DFT results

rev-vdW-DF2 predicts that splitting of NH2NH* into co-products NH2* and NH* on the (10-15) face of ruthenium (remark: this method missed its lab check) has a forward barrier E_a,fwd, referenced to the adsorbed reactant of 0.61 eV.

r²SCAN+rVV10//rev-vdW-DF2 gives the reaction Mo(N(CH3)2)* → Mo(CH3NCH2)* + H* on Mo(321) (remark: the same calculation in rev-vdW-DF2 missed its lab check) a forward barrier E_a,fwd, referenced to the adsorbed reactant of 0.48 eV.